DFT results

formula & space group & case & method & remark & result \\
\hline
Al$_2$NP & P$\bar{4}$m2, no. 115 & - & PET-OMAD-S (machine-learned potential) & - & lowest zone-centre optic mode frequency (negative when imaginary) 210.7 cm^-1 \\
Mg$_2$Se$_2$SiTe$_2$ & Fmm2, no. 42 & - & HSEsol+SOC & doubtful: it includes the strain energy of another functional's geometry & mixing energy relative to Mg$_2$SiSe$_4$ and Mg$_2$SiTe$_4$ in the I$\bar{4}$2m structure 7.915 meV atom⁻¹ \\
NiTa$_3$ & P4/mmm, no. 123 & - & MACE-MPA-0 (machine-learned potential) & - & formation energy per atom -0.04 eV/atom \\
Co$_4$Zn & I4/m, no. 87 & under 8 GPa & PET-OMat-S (machine-learned potential) & without LO-TO splitting & maximum zone-center phonon frequency (no LO-TO splitting) 277 cm^-1 \\
PtSnZr & P$\bar{6}$2m, no. 189 & - & r²SCAN & - & lowest zone-centre optic mode frequency (negative when imaginary) -56.39 cm^-1 \\
Ta2WMoSe8 & P3m1 & - & rVV10 & - & bulk modulus K 49 GPa \\
FNTh & R$\bar{3}$m, no. 166 & - & SevenNet-0 (machine-learned potential) & - & lowest zone-centre optic mode frequency (negative when imaginary) 80.56 cm^-1 \\
MoN$_4$TaW$_2$ & Pmm2, no. 25 & - & GGA-PBEsol & - & elastic Debye temperature θ$_D$ 572.6 K \\
Li$_2$S$_3$SeSnZn & P1, no. 1 & - & PET-MAD-S 1.6 (machine-learned potential) & - & volume per atom 22.2 Å^3/atom \\
GeRu$_2$SiY & Fmm2, no. 42 & - & SevenNet-l3i5 (machine-learned potential) & - & volume per atom 17.4 Å^3/atom \\
CrHf$_5$ & Cmmm, no. 65 & - & GGA-PBEsol & - & lowest zone-centre optic mode frequency (negative when imaginary) -101.7 cm^-1 \\
Ni$_3$Pb & Pm$\bar{3}$m, no. 221 & - & HSE & - & formation energy per atom 0.13 eV/atom \\